Calculated properties

[r2SCAN+D3(BJ)] ordered TlGaSe1.5Te0.5 in No. 156: density of states within about 0.4 eV of the Fermi energy = 0.088 states/eV per atom